Th-Al compound Th2Al [I4/mcm]
functional: r2SCAN+rVV10
formation energy: -0.2 eV/atom